{"compound": "an SnS-type monolayer of PbSnSeTe (Sn and Te above, Pb and Se below)", "system": "uniform polarization reversal at fixed lattice", "method": "r2SCAN", "remark": "not checked against measurements", "barrier to polarisation reversal [meV per 4-atom cell]": 8.26}
{"compound": "Janus monolayer SiGeTe₂ of SnS type with Si–Te in the top sublayer and Ge–Te in the bottom sublayer", "system": "homogeneous polarization reversal with the lattice held fixed", "method": "LDA", "remark": "not checked against measurements", "barrier to polarisation reversal [meV per 4-atom cell]": 12.12}